1. LuCuAl (P31m): AM05 density of states within about 0.4 eV of the Fermi level 0.501 states/eV per atom
2. Hf3Ta2S2Se8 (Cm): MS-PBEl density of states within about 0.4 eV of the Fermi level 0.290 states/eV per atom
3. Ba2SrAu3O6 (C2/m): PBEsol density of states within about 0.4 eV of the Fermi level 1.075 states/eV per atom, highest zone-centre vibration of the computed cell 672.5 cm⁻¹, energy of mixing from BaAuO2 and SrAuO2 in the R-3m structure 1.410 meV/atom
4. CaCuPtGe2 (I-4m2), neutral platinum on the germanium site, 25-atom cell: optB88-vdW density of states within about 0.4 eV of the Fermi level 0.437 states/eV per atom
5. Ca2Zn7Al (P-4m2), neutral Ca interstitial, 30-atom cell: HSE12s density of states within about 0.4 eV of the Fermi level 0.352 states/eV per atom
6. Ti8C4NO3 (R-3m), Si substituting for C (site 1 of 2), 25% Si: r2SCAN density of states within about 0.4 eV of the Fermi level 0.402 states/eV per atom
7. Hf4NbN4 (I4/m), neutral nitrogen self-interstitial, 36-atom cell: PBEsol density of states within about 0.4 eV of the Fermi level 0.317 states/eV per atom
8. Ti3Ta2NbRu6 (I4/mmm), neutral tantalum on the titanium site (site 1 of 2), 24-atom cell: r²SCAN-L density of states within about 0.4 eV of the Fermi level 1.180 states/eV per atom
9. Au3SnSb2 (I4/mmm), neutral antimony on the gold site (next to 5 Sb and 1 Sn), 30-atom cell: PBEsol density of states within about 0.4 eV of the Fermi level 0.437 states/eV per atom
10. Nb2NiAl3 (P63/mmc): r2SCAN density of states within about 0.4 eV of the Fermi level 0.460 states/eV per atom
11. ZrNi4In (F-43m): r2SCAN density of states within about 0.4 eV of the Fermi level 0.799 states/eV per atom
12. TiAl2 (I41/amd), palladium dopant on an aluminum site (next to 8 Al and 4 Ti), 1 in 16: r²SCAN+rVV10 density of states within about 0.4 eV of the Fermi level 0.440 states/eV per atom
13. ordered CoNi3Si0.5Ge1.5 (Pm), neutral missing cobalt atom (next to 5 Ge and 8 Ni), 24-atom cell: TASK density of states within about 0.4 eV of the Fermi level 0.505 states/eV per atom
14. BaLa2Pt (R-3m), neutral missing lanthanum atom, 28-atom cell: r2SCAN density of states within about 0.4 eV of the Fermi level 1.294 states/eV per atom
15. Mg2Au4CuSn (R-3m), neutral Au vacancy (14-fold site), 32-atom cell: HSE12s density of states within about 0.4 eV of the Fermi level 0.244 states/eV per atom
16. TaNb2AlB8 (P6/mmm), tungsten dopant on a tantalum site, 1 in 4: BEEF-vdW density of states within about 0.4 eV of the Fermi level 0.266 states/eV per atom
17. Ta5Ti3C8 (R3m), niobium dopant on a tantalum site (site 3 of 5), 6.67% Nb: HSE06 density of states within about 0.4 eV of the Fermi level 0.229 states/eV per atom
18. scandium antimonide (P63/mmc), neutral missing antimony atom (site 1 of 2), 32-atom cell: HSE12s density of states within about 0.4 eV of the Fermi level 0.248 states/eV per atom
19. ordered HfS1.25Se0.5Te0.25 (Cm), oxygen dopant on a sulfur site (site 2 of 5), 1 in 20: HSE06+D3(BJ) (remark: doubtful: the average over energy may be far from the value at the Fermi level itself, and can even change the other way) density of states within about 0.4 eV of the Fermi level 0.070 states/eV per atom
20. Zr5Ge3 (P63/mcm), Ta substituting for Zr (15-fold site), 1 in 20: BEEF-vdW density of states within about 0.4 eV of the Fermi level 0.592 states/eV per atom
21. CuPSe (Pnma), zinc dopant on a copper site, 1 in 8: r²SCAN-L density of states within about 0.4 eV of the Fermi level 0.198 states/eV per atom
22. BaNb4O6 (Cmmm): r2SCAN density of states within about 0.4 eV of the Fermi level 0.235 states/eV per atom
23. MgLaPdSi2 (I-4m2), arsenic dopant on a silicon site, 1 in 10: BEEF-vdW density of states within about 0.4 eV of the Fermi level 0.277 states/eV per atom
24. ordered Sn0.2Ge0.6Si0.2 (Cm), neutral missing silicon atom (site 2 of 2), 30-atom cell: r2SCAN density of states within about 0.4 eV of the Fermi level 0.210 states/eV per atom